Crystal; System; Theory; Remark; Result
Mo(110) surface reaction step Al(CH3)3(s) + MoF6(s) → Al(CH3)3F(s) + MoF5(s), with (s) denoting an adsorbed surface species; -; harmonic transition-state theory on optB88-vdW//rev-vdW-DF2; "the same calculation in rev-vdW-DF2 missed its lab check on barriers; an adsorbed state has a lower form, perhaps behind a barrier; only an estimate, as no saddle converged"; "log10 of the forward rate constant in s⁻¹ (200 °C, per site at unit coverages) 13.0; log10 of the forward rate constant in s⁻¹ (300 °C, per site at unit coverages) 13.1; log10 of the forward rate constant in s⁻¹ (400 °C, per site at unit coverages) 13.1"
dissociation step CH2CH(a) → CH2(a) + CH(a) on the Si-terminated C49-TiSi2(021) slab (bulk cell with a < c < b); -; harmonic transition-state theory on r2SCAN+rVV10//rev-vdW-DF2; "the same calculation in rev-vdW-DF2 missed its lab check on barriers; the barrier may be too low, as DFT didn't follow the whole path"; "log10 of the forward rate constant in s⁻¹ (200 °C) 3.9; log10 of the forward rate constant in s⁻¹ (300 °C) 5.5; log10 of the forward rate constant in s⁻¹ (400 °C) 6.6; log10 of the backward rate constant in s⁻¹ (300 °C, per site at unit coverages) 0.9"
reaction Ir(Me-amd)(CO)2* + O* → Ir(Me-amd)(CO)* + CO2* on Ir(111); Me-amd: N,N'-dimethylacetamidinate; harmonic transition-state theory on rev-vdW-DF2; this method missed its lab check on barriers; "log10 of the forward rate constant in s⁻¹ (200 °C, per site at unit coverages) -3.8; log10 of the forward rate constant in s⁻¹ (300 °C, per site at unit coverages) -1.0; log10 of the forward rate constant in s⁻¹ (400 °C, per site at unit coverages) 0.9; log10 of the backward rate constant in s⁻¹ (300 °C, per site at unit coverages) 3.2"
the reaction Al(CH3CH(CH2)CH3)F* → Al(CH3CH(CH2)CH3)* + F* on Al-terminated RuAl(100); -; harmonic transition-state theory on r2SCAN+rVV10//rev-vdW-DF2; the same calculation in rev-vdW-DF2 missed its lab check on barriers; "log10 of the forward rate constant in s⁻¹ (200 °C) 1.6; log10 of the forward rate constant in s⁻¹ (300 °C) 3.6; log10 of the forward rate constant in s⁻¹ (400 °C) 5.0; log10 of the backward rate constant in s⁻¹ (300 °C, per site at unit coverages) 10.8"
the reaction dmap* + O* → CH3N(CH2)CH2CH(CH3)O* + OH* on Ni(111); dmap: 1-dimethylamino-2-propoxide; harmonic transition-state theory on rev-vdW-DF2; this method missed its lab check on barriers; "log10 of the forward rate constant in s⁻¹ (200 °C, per site at unit coverages) -0.9; log10 of the forward rate constant in s⁻¹ (300 °C, per site at unit coverages) 1.6; log10 of the forward rate constant in s⁻¹ (400 °C, per site at unit coverages) 3.3; log10 of the backward rate constant in s⁻¹ (300 °C, per site at unit coverages) 3.2"
reaction Mo(cyclo[CCHCHCHCHCH])(C6H6)* → Mo(C6H6)* + cyclo[CCHCHCHCHCH]* on Si-terminated hexagonal MoSi2(10-11); -; harmonic transition-state theory on optB88-vdW//rev-vdW-DF2; the same calculation in rev-vdW-DF2 missed its lab check on barriers; "log10 of the forward rate constant in s⁻¹ (200 °C) 12.4; log10 of the forward rate constant in s⁻¹ (300 °C) 12.4; log10 of the forward rate constant in s⁻¹ (400 °C) 12.5; log10 of the backward rate constant in s⁻¹ (300 °C, per site at unit coverages) 5.0"
H-elimination step cyclo[CCCH2CHCCCHCH]* → cyclo[CCCHCHCCCHCH]* + H* on an IrAl(110) slab with Al/Ir termination; -; harmonic transition-state theory on RPBE//rev-vdW-DF2; -; "log10 of the forward rate constant in s⁻¹ (200 °C) 2.0; log10 of the forward rate constant in s⁻¹ (300 °C) 4.0; log10 of the forward rate constant in s⁻¹ (400 °C) 5.4; log10 of the backward rate constant in s⁻¹ (300 °C, per site at unit coverages) 1.7"
reaction RuO(dmbd)* → RuO* + dmbd* on Ru(10-11); dmbd: 2,3-dimethylbutadiene; harmonic transition-state theory on rev-vdW-DF2; "this method missed its lab check on barriers; the barrier may be far too high, as the path may not begin at the reactant's lowest pose; an earlier saddle may be higher; only an estimate, as no saddle converged"; "log10 of the forward rate constant in s⁻¹ (200 °C) -1.9; log10 of the forward rate constant in s⁻¹ (300 °C) 0.7; log10 of the forward rate constant in s⁻¹ (400 °C) 2.5; log10 of the backward rate constant in s⁻¹ (300 °C, per site at unit coverages) -0.1"
RhCl(CO)2* dissociation into RhCl(CO)* and CO* on Rh(111) with 6.0 preadsorbed CH3 per nm²; supercell area of 1.01 nm²; harmonic transition-state theory on RPBE//rev-vdW-DF2; "the barrier may be too high, as the path starts above the reactants' lowest state; the layer rearranges into a higher form than its reference, and a lower one may exist; the search may have missed a lower arrangement of the layer; may be too fast, as any rise to the separated fragments isn't counted"; "log10 of the forward rate constant in s⁻¹ (200 °C) 6.5; log10 of the forward rate constant in s⁻¹ (300 °C) 7.6; log10 of the forward rate constant in s⁻¹ (400 °C) 8.3; log10 of the reaction probability per collision from the gas (300 °C, if the layer doesn't block it) -2.7"
CH3C(CH)N* → CH3C(C)N* + H* on the Al-terminated Al3Ta(110) surface; -; harmonic transition-state theory on RPBE//rev-vdW-DF2; no saddle, as the path falls straight to the products; "log10 of the forward rate constant in s⁻¹ (200 °C) -4.6; log10 of the forward rate constant in s⁻¹ (300 °C) -1.7; log10 of the forward rate constant in s⁻¹ (400 °C) 0.3; log10 of the backward rate constant in s⁻¹ (300 °C, per site at unit coverages) 2.6"
reaction Ni(tmeda)Cl* → Ni(tmeda)* + Cl* on Ni/Si-terminated NiSi(111); tmeda: tetramethylethylenediamine; harmonic transition-state theory on r2SCAN+rVV10//rev-vdW-DF2; "the same calculation in rev-vdW-DF2 missed its lab check on barriers; no saddle, as the path falls straight to the products"; "log10 of the forward rate constant in s⁻¹ (200 °C) 12.3; log10 of the forward rate constant in s⁻¹ (300 °C) 12.4; log10 of the forward rate constant in s⁻¹ (400 °C) 12.4; log10 of the backward rate constant in s⁻¹ (300 °C, per site at unit coverages) 4.6"
conversion of Al(CH3CH(CH2)CH3)3 and TiBr4 into Al(CH3CH(CH2)CH3)3Br and TiBr3 (all adsorbed) on the aluminum-terminated (110) face of Al3Ti; -; harmonic transition-state theory on r2SCAN+rVV10//rev-vdW-DF2; "the same calculation in rev-vdW-DF2 missed its lab check on barriers; may include the slab's own magnetism; the program warned about an electronic state"; "log10 of the forward rate constant in s⁻¹ (200 °C, per site at unit coverages) 7.0; log10 of the forward rate constant in s⁻¹ (300 °C, per site at unit coverages) 8.2; log10 of the forward rate constant in s⁻¹ (400 °C, per site at unit coverages) 9.0; log10 of the backward rate constant in s⁻¹ (300 °C, per site at unit coverages) 8.5"
surface reaction CH2CH_ads → C2H2_ads + H_ads on Al3Sc(111), Al/Sc termination; -; harmonic transition-state theory on RPBE//rev-vdW-DF2; -; "log10 of the forward rate constant in s⁻¹ (200 °C) 9.1; log10 of the forward rate constant in s⁻¹ (300 °C) 9.7; log10 of the forward rate constant in s⁻¹ (400 °C) 10.2; log10 of the backward rate constant in s⁻¹ (300 °C, per site at unit coverages) 6.6"
the reaction BN(C(CH3)(NCH(CH3)2))(CH(CH3)2)* → iPr-amd* + B* on Cu(111); iPr-amd: N,N'-diisopropylacetamidinate; harmonic transition-state theory on RPBE//rev-vdW-DF2; -; "log10 of the forward rate constant in s⁻¹ (200 °C) -13.5; log10 of the forward rate constant in s⁻¹ (300 °C) -9.0; log10 of the forward rate constant in s⁻¹ (400 °C) -5.8; log10 of the backward rate constant in s⁻¹ (300 °C, per site at unit coverages) 10.4"
formation of MoOBr2* and H2O* from MoO(OH)Br2* and H* on the (001) facet of β-Mo2N terminated by both molybdenum and nitrogen; -; harmonic transition-state theory on r2SCAN+rVV10//rev-vdW-DF2; "the same calculation in rev-vdW-DF2 missed its lab check on barriers; the saddle is only one stage's, and another may be higher; DFT didn't follow the whole path"; "log10 of the forward rate constant in s⁻¹ (200 °C, per site at unit coverages) -8.6; log10 of the forward rate constant in s⁻¹ (300 °C, per site at unit coverages) -4.7; log10 of the forward rate constant in s⁻¹ (400 °C, per site at unit coverages) -2.0; log10 of the backward rate constant in s⁻¹ (300 °C, per site at unit coverages) 9.2"
surface reaction N(CH3)2* + O* ⟶ CH3NCH2* + OH* on the W(110) slab; -; harmonic transition-state theory on optB88-vdW//rev-vdW-DF2; the same calculation in rev-vdW-DF2 missed its lab check on barriers; "log10 of the forward rate constant in s⁻¹ (200 °C, per site at unit coverages) -1.3; log10 of the forward rate constant in s⁻¹ (300 °C, per site at unit coverages) 1.1; log10 of the forward rate constant in s⁻¹ (400 °C, per site at unit coverages) 2.8; log10 of the backward rate constant in s⁻¹ (300 °C, per site at unit coverages) 5.1"
surface reaction CHCCHCHCC(a) → CHCCH(a) + CHCC(a) over Si-terminated PtSi(011) (axes b < a < c); -; harmonic transition-state theory on optB88-vdW//rev-vdW-DF2; the same calculation in rev-vdW-DF2 missed its lab check on barriers; "log10 of the forward rate constant in s⁻¹ (200 °C) -9.9; log10 of the forward rate constant in s⁻¹ (300 °C) -5.9; log10 of the forward rate constant in s⁻¹ (400 °C) -3.0; log10 of the backward rate constant in s⁻¹ (300 °C, per site at unit coverages) 0.4"
CH3OH* → CH3* + OH* on Si-terminated Mo3Si(110); -; harmonic transition-state theory on RPBE//rev-vdW-DF2; -; "log10 of the forward rate constant in s⁻¹ (200 °C) -0.8; log10 of the forward rate constant in s⁻¹ (300 °C) 1.7; log10 of the forward rate constant in s⁻¹ (400 °C) 3.4; log10 of the backward rate constant in s⁻¹ (300 °C, per site at unit coverages) -10.8; log10 of the reaction probability per collision from the gas (300 °C) -14.0"
surface reaction IrCl(CO)2* → Ir(CO)2* + Cl* on the Si-terminated IrSi(011) surface (axes b < a < c); -; harmonic transition-state theory on RPBE//rev-vdW-DF2; -; "log10 of the forward rate constant in s⁻¹ (200 °C) 4.9; log10 of the forward rate constant in s⁻¹ (300 °C) 6.3; log10 of the forward rate constant in s⁻¹ (400 °C) 7.3; log10 of the backward rate constant in s⁻¹ (300 °C, per site at unit coverages) 0.7"
the reaction SiHF3* → SiHF2* + F* on Si-terminated CoSi2(111); -; harmonic transition-state theory on r2SCAN+rVV10//rev-vdW-DF2; the same calculation in rev-vdW-DF2 missed its lab check on barriers; "log10 of the forward rate constant in s⁻¹ (200 °C) 1.8; log10 of the forward rate constant in s⁻¹ (300 °C) 3.5; log10 of the forward rate constant in s⁻¹ (400 °C) 4.7; log10 of the backward rate constant in s⁻¹ (300 °C, per site at unit coverages) 0.5; log10 of the reaction probability per collision from the gas (300 °C) -9.9"
Ti(NH2)I3* + H* → Ti(NH2)I2* + HI* on TiN(100) (N/Ti termination); -; harmonic transition-state theory on RPBE//rev-vdW-DF2; only an estimate, as no saddle converged; "log10 of the forward rate constant in s⁻¹ (200 °C, per site at unit coverages) -5.5; log10 of the forward rate constant in s⁻¹ (300 °C, per site at unit coverages) -2.2; log10 of the forward rate constant in s⁻¹ (400 °C, per site at unit coverages) 0.1; log10 of the backward rate constant in s⁻¹ (300 °C, per site at unit coverages) 11.0"
CH3O(a) → CH3(a) + O(a) on the Si-terminated (112) face of the tetragonal polymorph of WSi2; -; harmonic transition-state theory on RPBE//rev-vdW-DF2; the surface itself rearranges; "log10 of the forward rate constant in s⁻¹ (200 °C) -7.9; log10 of the forward rate constant in s⁻¹ (300 °C) -4.1; log10 of the forward rate constant in s⁻¹ (400 °C) -1.4; log10 of the backward rate constant in s⁻¹ (300 °C, per site at unit coverages) -11.9"
surface reaction RhF3* → RhF2* + F* on the Si-terminated MnP-type RhSi(011) surface (axes b < a < c); -; harmonic transition-state theory on optB88-vdW//rev-vdW-DF2; "the same calculation in rev-vdW-DF2 missed its lab check on barriers; a reactant or product has no intact minimum; further bonds break past the saddle"; "log10 of the forward rate constant in s⁻¹ (200 °C) 12.6; log10 of the forward rate constant in s⁻¹ (300 °C) 12.7; log10 of the forward rate constant in s⁻¹ (400 °C) 12.8"